Simulation summary

LDA predicts that CdZnTe2 (P63mc) has a calculated E_g^dir of 0.392 eV.
GW (G₀W₀@PBE) gives PbSiC2 (I-42d) a calculated E_g^dir of 1.650 eV.
HSE06 predicts that Li2RhScO4 (P-3m1) (at p = 2.5 GPa) has a calculated E_g^dir of 3.268 eV.
r2SCAN gives MgCrO4 (Cmcm) a calculated E_g^dir of 2.685 eV.
PBE+D3(BJ) predicts that ordered MoS1.5Se0.5 (P-3m1) has a calculated E_g^dir of 1.582 eV.
HSE06@PBE predicts that In2Ga2SSe3 (P3m1) (-1% (0001) biaxial strain) has a calculated E_g^dir of 1.536 eV.
HSE06@PBE predicts that wurtzite magnesium selenide (P6_3mc) has a calculated E_g^dir of 3.437 eV. Measurements on MgSe (zinc blende, F-43m) find a band gap of 4.05 eV (300 K).
HSE06@PBE gives Mg3ZnO4 (Pm-3m) (+2% biaxial strain in the (001) plane, other dimensions held) a calculated E_g^dir of 4.481 eV.
GW (G₀W₀@LDA) predicts that B1 lithium hydride (+0.8% [111] uniaxial strain) has a calculated E_g^dir of 4.635 eV.
PBEsol predicts that ScGa2In3N6 (C2/m) has a calculated E_g^dir of 1.540 eV.
HSE06@PBE predicts that Li2TaNbO6 (P4/m) (at p = 20 GPa) has a calculated E_g^dir of 4.041 eV.
PBE gives ordered Si0.5Ge0.5 (R-3m) a calculated E_g^dir of 0.371 eV.
PBE gives ReO3-type tungsten(VI) oxide (+1% [001] uniaxial strain) a calculated E_g^dir of 1.574 eV. Measurements on unstrained WO3 (P21/c) find a smallest direct gap of 3.5 eV (direct optical gap, photoelectrochemical).
PBEsol predicts that Pb2ZrSnO6 (P4/mmm) (on the lattice of Pb2TiSnO6) has a calculated E_g^dir of 2.400 eV.
PBE gives PbNb2O6 (R3) (-0.5% biaxial strain in the (0001) plane) a calculated E_g^dir of 2.833 eV.
PBE predicts that BiSb3STe2Se3 (Cm) (remark: doubtful: the gap is so narrow that the bands may be crossed or inverted) has a calculated E_g^dir of 0.364 eV.
PBEsol+D3 gives Mg3H4O5 (P-3m1) ([1-100] axis strained by +2%, remaining dimensions unchanged) a calculated E_g^dir of 4.009 eV.
HSEsol predicts that cuprite copper(I) oxide has a calculated E_g^dir of 2.048 eV. In the lab, it shows a band gap of 2.1 eV (direct).
HSE06@PBE predicts that rubidium hexafluorostannate (P-3) ([0001], [1-100] shear strain component = +5.4%) has a calculated E_g^dir of 7.498 eV.
revPBE predicts that LAO (P3m1) (remark: doubtful: it relaxed to a cell whose proportions differ from the given one's by over 8%) has a calculated E_g^dir of 2.410 eV. In the lab, LaAlO3 (perovskite, R-3c) shows a band gap of 5.6 eV.
r²SCAN+D4 predicts that NaSbOSe (R3m) has a calculated E_g^dir of 2.046 eV.
r2SCAN predicts that Ti2SiGeO8 (Imm2) (on the lattice of Sn2SiGeO8) has a calculated E_g^dir of 1.708 eV.
GW (G₀W₀@LDA) gives HfGeO4 (P-4m2) a calculated E_g^dir of 2.122 eV.
HSE06@PBE gives a nanosheet of ordered SnS0.5Se0.5 a calculated E_g^dir of 1.672 eV.